First-principles data

r2SCAN run on orthorhombic BaFe7O9 in Pmm2, no. 25 finished: magnetization M = 0.23 μ_B/atom
PBE run on hexagonal W2Mo3N5 in P-6m2, no. 187, uniaxially strained by +0.8% along [0001] finished: uniaxial stress σ (positive in tension) = 4.319 GPa
AM05 run on Li4AsH in I41/a, -2.25% uniaxial strain along [001], other dimensions held finished: calculated electronic band gap = 0.87 eV
PET-MAD-S 1.6 (machine-learned potential) run on rhombohedral Na2HCl in R-3m, no. 166, under biaxial strain of +3% in the (0001) plane, other dimensions fixed finished: E(ε) − E(0) = 5.681 meV per atom, average in-plane stress (tensile positive) = 1.534 GPa
PBE run on tetragonal Ba2RuSnO6 in P4/mmm, no. 123 (remark: doubtful) finished: enthalpy of formation = -1.94 eV atom⁻¹
PBE+D3(BJ) run on SrAu2 in P6/mmm, -0.5% biaxial strain in the (0001) plane finished: density of states N(E) averaged over approximately EF ± 0.2 eV = 0.321 states/eV per atom, mean Fermi velocity ⟨vF⟩ = 8.132 10⁵ m/s, E(ε) − E(0) = 0.700 meV per atom, average in-plane stress (tensile positive) = -0.873 GPa
PBE+U run on orthorhombic MgAg2CrF7 in Imma, no. 74 finished: largest local magnetic moment (spin contribution) = 2.920 μ_B
r2SCAN run on Co2InSb in P21, +0.75% uniaxial strain along [001] finished: calculated electronic band gap = 0.00 eV